Computed values

Formula  Space group  System  Method  Magnetic moment [Bohr magnetons per atom]
monoclinic Co-Cu-Al compound CoCu2Al  No. 12  (010) face, 6.7 Å slab  r2SCAN  0.4